Calculated properties

Calculations on a substrate-free ZrO2 film with a thickness of 6 cation layers, cut parallel to the (001) plane of the polar Pca21 crystal (c polar, 53 Å² 1×2 cell, 2 × (OH⁻ on the P+ surface, H⁺ on the P− surface), 2 Ga replacing Zr in the outermost cation layer at P−, 1 oxygen vacancy per cell) with one-shot HSE06 on r2SCAN+rVV10 orbitals and geometries (remark: not checked against measurements) yield a Ga solution energy with β-Ga2O3 as the Ga source and monoclinic ZrO2 as the sink of -0.008 eV per Ga.
Calculations on a substrate-free Hf0.5Zr0.5O2 film with a thickness of 6 cation layers, cut parallel to the (001) plane of the polar Pca21 crystal (polarization parallel to c, Hf and Zr on alternate planes, 1×2 cell, 2 × (OH⁻ added at the polarization's positive face, H⁺ added at its negative face), 2 Ga substituting Hf and 1 O vacancy per 53 Å² cell, dopants in the middle layers of the film) with one-shot HSE06 on r2SCAN+rVV10 orbitals and geometries (remark: not checked against measurements; the doped film is only metastable; includes a lasting rearrangement of the host; includes a rearrangement of a face) yield a Ga solution energy with β-Ga2O3 as the Ga source and monoclinic HfO2 as the sink of 0.602 eV per Ga.